Calculated properties

At the LDA level, a sheet of WSeTe (Pnnm) (2 layers) shows a hole effective mass (harmonic mean over directions) of 0.451 m_0.